[HSE06] AgIn(SO4)2 [#12], O vacancy (V(O)), site 4i at 0.27 0 0.11 (remark: further charges may be stable): transition level above valence band (+2/0) = 0.66 eV, transition level below conduction band (+2/0) = 3.65 eV
[r2SCAN+rVV10] Pm-3m NbIr3(111) on Cmc21 Si2N2O(100): interface dipole = -0.51 eV
[r2SCAN with HSE06 band edges] scheelite-type barium molybdate, interstitial Ba (Ba(i)) (remark: further charges may be stable): zero phonon line (hole capture at charge +1) = 4.07 eV, relaxation energy (hole capture at charge +1) = 1.51 eV, emission peak if radiative (hole capture at charge +1) = 2.56 eV, emission width at 300 K (hole capture at charge +1) = 0.77 eV
[r2SCAN] GaAlO2 [R-3m]: field gradient Vzz (Al) = 0.87 ×10²¹ V/m²
[r2SCAN] Sr2NiIrIn4 [#38]: quadrupole coupling size (Ir) = 302 MHz, highest NQR line (Ir) = 151 MHz
[r2SCAN+rVV10] Cd3Te2S [P3m1]: rms displacement along one axis at 298 K (Cd) = 0.155 Å, rms displacement along one axis at 298 K (Te) = 0.139 Å, rms displacement along one axis at 298 K (S) = 0.124 Å
[r2SCAN + spin-orbit coupling] TiMnP [#62]: magnetic anisotropy constant = 0.033 MJ/m³, magnetic anisotropy energy = 0.0079 meV per magnetic atom, magnetic anisotropy field = 0.13 T, magnetic hardness parameter = 0.33, bound on the energy product = 51 kJ/m³
[r2SCAN] Ca3La2Au2 [#12]: quadrupole coupling size (Au) = 261 MHz, highest NQR line (Au) = 144 MHz
[r2SCAN] Ti2MoMn [#123] (remark: With all its spins parallel, the crystal lies 33 meV per spin above this order in r2SCAN, which is far more than in the model. So its spins don't follow the model, and none of these values can be relied on): Curie Weiss temperature = 740 K
[r2SCAN] U2Os2Zn [#71], osmium-189 Mössbauer spectra: quadrupole coupling (Os) = 32.19 mm/s, field gradient Vzz (Os) = 45.2 ×10²¹ V/m², field gradient's asymmetry (Os) = 0.33
[r2SCAN] La3PdGe3 [Imm2]: volume = 25.6 Å³ per atom
[r2SCAN+rVV10 with HSE06 band edges] trigonal La2O3(0001)/rhombohedral Bi2Te3(0001): valence offset (film less substrate) = -1.44 eV, conduction offset (film less substrate) = 3.75 eV
[r2SCAN + spin-orbit coupling] Ag3CrF6 [#167]: magnetic anisotropy constant = 0.012 MJ/m³, magnetic anisotropy energy = 0.011 meV per magnetic atom
[r2SCAN with HSE06 band edges] PtSi/CdZnTe2(110) interface (remark: this method failed a lab check: a barrier's change between two contacts on one III–V crystal; this method failed a lab check: a barrier's change between two nitrides or other such compounds on Si or Ge): electron barrier = 0.63 eV, hole barrier = 0.84 eV
[r2SCAN] fresnoite (Ba2TiSi2O8), neutral Si vacancy (V(Si)), Si-rich: unrelaxed formation energy = 15.64 eV, change of net moment = 2 μB
[r2SCAN] Ca3LaSn2 [Pmc21]: Curie temperature = 191 K, mean field temperature = 250 K, Curie Weiss temperature = 250 K, magnon bandwidth = 222 meV, spin wave stiffness = 1000 meV Å², exchange stiffness = 2.0 pJ/m
[r2SCAN] Cu2AuInS4 [#121]: quadrupole coupling size (Au) = 33.6 MHz, highest NQR line (Au) = 16.8 MHz
[r2SCAN+rVV10] CeAuBr6 [#12]: field gradient Vzz (Au) = 2.06 ×10²¹ V/m², field gradient's asymmetry (Au) = 0.44, quadrupole coupling size (Au) = 27.2 MHz, highest NQR line (Au) = 14.0 MHz
[r2SCAN] Zr3MnIr2 [#123]: quadrupole coupling size (Ir) = 208 MHz, highest NQR line (Ir) = 104 MHz
[r2SCAN] YPtGa5 [#123]: field gradient Vzz (Pt) = 2.22 ×10²¹ V/m², field gradient's asymmetry (Pt) = 0.00
[HSE06] Y5Ir2O12 [C2/m], (100) surface, ending in 2 Y over 2 O, from the bulk band edges: surface ionization energy = 3.40 eV
[r2SCAN + spin-orbit coupling] Mg2MnGa3 [#63]: magnetic anisotropy constant = 0.038 MJ/m³, magnetic anisotropy energy = 0.024 meV per magnetic atom
[HSE06] Ge3TeSe2 [#156], antisite Se on the Ge sublattice (Se(Ge)), site 1b at 1/3 2/3 0.32 (remark: further charges may be stable): transition level above valence band (0/-2) = 0.18 eV, transition level below conduction band (0/-2) = 0.51 eV
[r2SCAN] La3Pd9PtB2 [#164]: field gradient Vzz (Pt) = -30.5 ×10²¹ V/m², field gradient's asymmetry (Pt) = 0.00